Computed values

a-HfO2 with a surface OH coverage of 6.7 per nm², (cyclopentadienyl)tris(dimethylamido)zirconium adsorbed on a full inhibitor layer of (dimethylamino)trimethylsilane (bound by SiMe3(NMe2) + H* → SiC3H9* + C2H7N; 2.5 per nm²), less one molecule per cell,, 1.19 nm² supercell, gas pressure 10 Pa / transition-state theory on HSE06-D3(BJ)//r²SCAN+rVV10 (remark: not checked against measurements; one patch of a glass that a learned potential made; with estimated vibrations) / log10 of the equilibrium fractional coverage by the intact molecule at 250 °C, ignoring reactions -3.3
amorphous SiO2 with 4.1 OH per nm², reaction [C6H5O]* + Ru(tmm)(CO)3 → [C6H5O]Ru(tmm)(CO)2* + CO (Ru(tmm)(CO)3 = tricarbonyl(trimethylenemethane)ruthenium) at a full inhibitor layer of phenol (bound by phenol + OH* → C6H5O* + H2O; 4.1 per nm²), 1.45 nm² cell, gas at 10 Pa / transition-state theory on optB88-vdW//r²SCAN+rVV10 (remark: not checked against measurements; from a constrained structure, not a true saddle; one patch of a glass that a learned potential made; the slab has a lower form; with estimated vibrations) / Arrhenius E_a of the reaction from the adsorbed state at 250 °C 4.54 eV / log10 of the first-order rate constant for reaction of the adsorbed species, in s⁻¹, at 250 °C -31.8 / log10 of the reaction probability at 250 °C -43.4
bare TiN(100) slab, reaction [C4H9S]* + GaMe3 → Me* + [C4H9S]GaMe2 (GaMe3 = trimethylgallium) at a full inhibitor layer of butanethiol (bound by BuSH → C4H9S* + ½ H2; 5.6 per nm²), 1.78 nm² supercell, gas pressure 10 Pa / transition-state theory on rev-vdW-DF2//r²SCAN+rVV10 (remark: not checked against measurements; in the adsorbed product the ligand only bridges to the surface; the reference layer relaxed to a lower form; the separated products may be too high; with estimated vibrations) / E_a for desorption of the gaseous product (Arrhenius, 250 °C) 0.82 eV / log10(k_des/s⁻¹) of the gaseous product at 250 °C 12.5
clean (110) facet of W, MoCl5 adsorbed on a full inhibitor layer of 1-octanethiol (bound by OctSH → C8H17S* + ½ H2; 6.1 per nm²), less one molecule per cell,, A = 1.48 nm² per cell / transition-state theory on optB88-vdW//r²SCAN+rVV10 (remark: not checked against measurements; it binds more strongly between the inhibitors; the adsorbed precursor is ionized, so this holds only at about one per cell; with estimated vibrations) / molecular desorption activation energy from the local Arrhenius slope at 400 °C 1.05 eV / log10 k_des (k_des in s⁻¹) for desorption of the intact molecule at 250 °C 6.7 / log10 k_des (k_des in s⁻¹) for desorption of the intact molecule at 400 °C 9.0 / log10 k_des (k_des in s⁻¹) for desorption of the intact molecule at 550 °C 10.4